Lu$_{2}$Os$_{2}$Rh$_{3}$B$_{4}$ (#69) was studied in DFT (r2SCAN), where its magnetic moment equals 0.00 μB per atom.